When V$_2$SCl$_2$ in R3m is calculated with HSE06, the site magnetic moment (max.) is 2.41 Bohr magnetons, the saturation magnetization is 0.00 T and the FM stabilisation energy against the most favourable competing order is -156 meV per magnetic atom.
When FeF$_3$·2H$_2$O in C2/m is calculated with r2SCAN+U+rVV10, the magnetic moment is 0.0 Bohr magnetons per atom.
We ran r2SCAN on FeO2Tl in #1 and found that its cell volume per atom is 17 Å3/atom.
When NaHTe in P2$_1$/m is calculated with r2SCAN, the magnetic moment is 0.0 Bohr magnetons per atom.
We ran r2SCAN on ordered Na$_{0.75}$Li$_{0.25}$O in P-6m2 and found that its ΔH$_f$ is -1.2 eV atom⁻¹.
When SrCaI4 in Imma is calculated with r2SCAN+rVV10, the ΔH$_f$ is -1.9 eV atom⁻¹.
We ran r2SCAN+D4 on AgPaSe3 in Cmcm and found that its ΔH$_f$ is -1.1 eV atom⁻¹.
When CuCrCl$_4$ (copper chromium chloride) in P1 is calculated with r2SCAN, the theoretical density is 2.91 g cm⁻³ and the cohesion energy is 3.12 eV atom⁻¹.
We ran PBE on α-Ga-type B and found that its shear modulus of elasticity is 270 GPa and its E is 609 GPa. In the lab, B (phase not stated) shows a Young's modulus of 400 GPa. In the lab, B (β-rhombohedral (R-105), R-3m) shows a shear modulus of 203 GPa (sound velocity).
We ran r2SCAN on MgZrS$_2$ (magnesium zirconium sulfide) in P3m1 and found that its theoretical density is 4.23 g cm⁻³, its formation energy ΔE$_{cp}$ relative to the most competing phases is 42 meV/atom, its cohesion energy is 5.05 eV atom⁻¹ and its electronic density of states at the Fermi level N(E$_F$) is 0.04 per eV per atom.
When Ba$_2$TiO$_4$ (barium titanium oxide) in I4/mmm is calculated with r2SCAN, the theoretical density is 5.99 g cm⁻³ and the formation energy ΔE$_{cp}$ relative to the most competing phases is 17 meV/atom. Measurements on Ba2TiO4 (P21/c) find a density of 5.3 g/cm³ (pycnometric).
We ran r2SCAN on Fe$_8$CH in Immm and found that its cell volume per atom is 10 Å3/atom.
We ran r2SCAN on the Y-Ti-Ga compound YTi$_2$Ga$_4$ in I4/mmm and found that its calculated energy gap is 0.0 eV.
When Li11Ga3 in P2/m is calculated with PBE, the cell volume per atom is 17 Å3/atom.
We ran PBE on BaSO4 in F-43m and found that its calculated lowest direct bandgap is 4.50 eV.
We ran r2SCAN on HfVF$_6$ (hafnium vanadium fluoride) in Fm-3m and found that its theoretical density is 4.25 g cm⁻³, its formation energy ΔE$_{cp}$ relative to the most competing phases is 0 meV/atom and its cohesion energy is 5.73 eV atom⁻¹.